Simulation summary

PBEsol+D3(BJ) run on cubic Se3S in Im-3m (remark: doubtful: the cell and its end members may not have kept one structure) finished: mixing energy relative to Se and S in the Pm-3m structure = 7.838 meV/atom
r2SCAN meta-GGA run on rhombohedral Ta2MoN3 in R32 finished: V/N = 10.6 Å³/atom
WC run on Li, (110)-oriented film, approximately 11 Å thick, with Cd on the outermost Li sites finished: density of states within about 0.2 eV of the Fermi energy = 0.525 states/eV per atom
PET-OMAD-S (machine-learned potential) run on WZ GaAs(10-10) surface, thickness t = 3.5 Å finished: surface formation energy = 0.51 J/m^2; vs measured: GaAs (F-43m): surface energy 0.76 J/m² ((110) face, fracture surface energy)
DFT (PBEsol) run on trigonal GaAlP2 in P3m1, zinc at the aluminum position (Zn_{Al}), site fraction 1/9 finished: a-axis lattice constant = 3.835 Å, c-axis lattice parameter = 6.346 Å, ⟨d⟩ from the doped site to its 4 NNs = 2.340 Å, change in average atomic volume = -0.367 %
DFT (PBE) run on monoclinic ScInAl2N4 in Pm finished: a-axis lattice constant = 5.439 Å, b-axis lattice constant = 3.322 Å, c-axis lattice parameter = 5.706 Å
r2SCAN+D3(BJ) run on VOCl in Pmmn, sheet, 2 layers finished: E_vac − E_CBM = 5.54 eV
LAK run on tetragonal SrPd2Ge2 in I4/mmm, neutral hydrogen interstitial (H_{i}), pure-element reservoirs, 25-atom supercell (remark: doubtful: it includes the strain energy of another functional's geometry) finished: E_form = 0.58 eV
DFT (PBEsol) run on full-Heusler TiFe2Sn(1 1 0) surface, thickness t = 4.2 Å (remark: doubtful) finished: mean NN distance = 2.380 Å, vertical distance between the film's topmost and bottommost nuclei = 2.897 Å, separation of the closest pair of atoms = 2.306 Å
DFT (PBE) run on orthorhombic TaNb3Al12 in Pmmm, vanadium at the niobium position (site 2 of 2), site fraction 1/6 finished: density of states within about 0.4 eV of the Fermi energy = 0.185 states/eV per atom
rSCAN run on triclinic Si6Ge5Sn in P1 finished: theoretical widest band gap in the vicinity of the Fermi level = 0.596 eV, theoretical E_gap (HOMO-LUMO) = 0.596 eV
DFT (PBE) run on rhombohedral Cd3HgZn4Se8 in R3m, neutral cadmium self-interstitial (Cd_{i}), cell size N_atoms = 32 finished: maximum host-atom displacement = 2.551 Å